cubic TlBa<sub>2</sub>VO<sub>6</sub> [Fm-3m, no. 225] / r2SCAN, averaged at 300 K / direction-averaged hole mass: 1.15 m0